DFT results

MnBa2As2 (Ibam, No. 72) by r²SCAN+rVV10 -> distance to the next valence band of its spin 0.02 eV